First-principles data

Crystal & Case & Functional & Remark & Mean bond length of Ba [Å] & Shortest bond of Ba [Å] & Effective coordination number of Ba & Largest displacement of Ba from its ideal site [Å] & Mean bond length of Ti [Å] & Shortest bond of Ti [Å] \\
\hline
RP-phase Ba5Ti4O13 & stress-free, space group Fmm2 & r²SCAN+rVV10 & not checked against measurements & 2.812 & 2.731 & 10.7 & 0.10 & 1.964 & 1.868 \\